Computed values

behoite (BeH2O2), P-for-O substitution (site 2 of 2), 1 of 16 replaced by r2SCAN+D3(BJ)-ATM -> net spin moment of the cell 1 μB
Ga2Mn2Sn in P-3m1, no. 164, (0001)-oriented surface, film thickness 5.0 Å by vdW-DF-C09 -> magnetic moment 1.4 μB per atom
Ga2GeSr2 in C2/m, no. 12 by TM -> density of states within about 0.4 eV of the Fermi level 0.419 states/eV per atom
CuSb2Y in P4/nmm, no. 129, (100)-oriented surface, film thickness 10.6 Å by TASK -> calculated band gap 0.0 eV
Ca2Cu2Ga, thin (100)-oriented layer, roughly 8 Å in thickness, outermost Ca sites occupied by Mg by DFT (r2SCAN) -> work function 4.2 eV
Cu2HgS2SiTe2 in Fmm2, no. 42 by AM05 (remark: doubtful: it includes the strain energy of another functional's geometry) -> formation energy -0.2 eV per atom
MoB in C2/c, Zr substituting for Mo, 1 in 14 by DFT (r2SCAN) -> substitution energy -0.6 eV
Cd3Mg2STe4 in Cm, no. 8, (010)-oriented surface, film thickness 6.7 Å by DFT (PBEsol) -> electron affinity 3.6 eV
AgSr2 in C2/m, no. 12 by mTASK -> density of states within about 0.2 eV of the Fermi level 0.704 states/eV per atom
BaLaAs in Fmmm by HSEsol -> density of states within about 0.4 eV of the Fermi level 0.707 states/eV per atom
Cu2ZnSiSe4 in Pmn21, C substituting for Si, 1 in 4 by MACE-MPA-0 (machine-learned potential) -> substitution energy 3.8 eV
NbNi3 in Fmmm, no. 69 by DFT (PBEsol) -> density of states within about 0.4 eV of the Fermi level 0.516 states/eV per atom